Simulation summary

Task: estimate the PW91 result for CaCu5-type SrCu5 (remark: doubtful: it includes the strain energy of another functional's geometry).
Answer: enthalpy of formation -0.1 eV atom⁻¹